Calculated properties

formula & system & theory & remark & result \\
\hline
an isolated pair of neutral Rb atoms & lowest electronic state found & scalar-relativistic r2SCAN & - & energy of the next electron configuration found above the lowest at 0.35 Å separation 0.77 eV; energy of the next electron configuration found above the lowest at 0.4 Å separation 0.89 eV; energy of the next electron configuration found above the lowest at 0.45 Å separation 0.85 eV; energy of the next electron configuration found above the lowest at 0.9 Å separation 0.65 eV; energy of the next electron configuration found above the lowest at 1 Å separation 0.35 eV; energy of the next electron configuration found above the lowest at 1.1 Å separation 0.02 eV \\
reaction Ni(iPr-amd)* + H* → Ni* + HiPr-amd* on Ni-terminated δ-Ni2Si(100) (axes b < a < c) & HiPr-amd: N,N'-diisopropylacetamidine, iPr-amd: N,N'-diisopropylacetamidinate & r2SCAN+rVV10//rev-vdW-DF2 & this method puts whole depositions too far uphill & energy of reaction with all species adsorbed separately 0.17 eV \\
hydroxylated m-ZrO2(-111) with 4.5 bridging OH/nm² & reaction O-H* + Ru(tmm)(CO)3 → O-Ru(CO)3(tmm·H)* (Ru(tmm)(CO)3 = tricarbonyl(trimethylenemethane)ruthenium) at a full inhibitor layer of acetylacetone (enol) (bound by Hacac + OH* → C5H7O2* + H2O; 3.0 per nm²), less one molecule per cell,, A = 1.33 nm², P = 10 Pa & transition-state theory on r2SCAN+rVV10 & not checked against measurements; the reference layer relaxed to a lower form; with estimated vibrations & Arrhenius activation energy at 250 °C, relative to the adsorbed state 1.52 eV; log10 of the attempt frequency for reaction from the adsorbed state in s⁻¹ at 250 °C 13.2; base-10 logarithm of the unimolecular rate constant from the adsorbed state in s⁻¹ at 250 °C -1.4; log10 kr (reverse reaction, kr in s⁻¹) at 250 °C 5.1; log10(forward TOF / s⁻¹) at 250 °C, without the back reaction -10.1 \\
clean Cu(111) & pivalic acid adsorbed, cell footprint 0.88 nm² & RPBE//r2SCAN+rVV10 & not checked against measurements & non-dissociative adsorption energy (negative if bound) 0.27 eV \\
amorphous SiO2 with 4.1 OH per 100 Å² of surface & reaction [C4H10O3P]* + Mo(CO)6 → [C4H10O3P]Mo(CO)5* + CO at a full inhibitor layer of butylphosphonic acid (bound by BuPO3H2 + OH* → PC4H10O3* + H2O; 3.4 per nm²), A = 1.45 nm², P = 10 Pa & transition-state theory on optB88-vdW//r2SCAN+rVV10 & not checked against measurements; an unconfirmed saddle; one patch of a glass that a learned potential made; the slab has a lower form; with estimated vibrations & Arrhenius activation energy at 250 °C, relative to the adsorbed state 1.31 eV; base-10 logarithm of the unimolecular rate constant from the adsorbed state in s⁻¹ at 250 °C 0.3; log10 kr (reverse reaction, kr in s⁻¹) at 250 °C 11.7; log10 of the reactive sticking probability at 250 °C -8.4 \\
O at an interstitial site in amorphous In-Ga-Zn oxide (In:Ga:Zn = 1:1:4 at. ratio) & at a site where it rests at charge 0 as a peroxide ion, with O bonded to Zn at 1.94 Å, Zn at 2.02 Å, Zn at 2.26 Å, and O bonded to In at 2.11 Å, In at 2.19 Å & r2SCAN meta-GGA & a learned potential made the glass; not checked against measurements, and a related check on crystals missed; a single hole may be bound too weakly; one site in one model & effective U of the defect -0.57 eV \\
amorphous HfO2 with 6.7 OH per nm² & reaction O-[C3H9Si]* + HfCp(NMe2)3 → O-Hf(C5H5)(NMe2)2* + [C3H9Si]NMe2 (HfCp(NMe2)3 = (cyclopentadienyl)tris(dimethylamido)hafnium) at a full inhibitor layer of (dimethylamino)trimethylsilane (bound by SiMe3(NMe2) + H* → SiC3H9* + C2H7N; 2.5 per nm²), less one molecule per cell,, 1.19 nm² cell & rev-vdW-DF2//r2SCAN+rVV10 & not checked against measurements; from a constrained structure, not a true saddle; one patch of a glass that a learned potential made; the true top may be higher & TS energy relative to separated reactants 1.15 eV; reaction barrier from the adsorbed state 2.11 eV \\
low-density a-InGaZnO4 model with ρ = 4.75 g·cm⁻³ & In atom (neighbours O at 2.10, 2.11, 2.15, 2.17 and 2.29 Å; nearest metal Zn at 3.02 Å; 2.97 Å from the defect) at interstitial H (charge +1; as a hydroxyl; nearest metals Ga at 2.5 Å, In at 2.8 Å, In at 2.9 Å, In at 3.0 Å and In at 3.0 Å) & r2SCAN ΔSCF & not checked against measurements; a learned potential made the glass; includes a lasting rearrangement of the glass; without the cell's charged background, about 0.2 eV higher per unit of positive charge & In 3d XPS binding energy shift vs. the mean over In atoms in the defect-free film 0.51 eV \\